Calculated properties

BaCuGa6 (P4/mmm, #123) was studied in r2SCAN, where its G equals 39.8 GPa, its Young's modulus of elasticity equals 99.2 GPa, its Poisson's coefficient ν equals 0.25, its calculated density equals 6.52 g cm⁻³, its B equals 64.6 GPa and its A_U equals 0.10.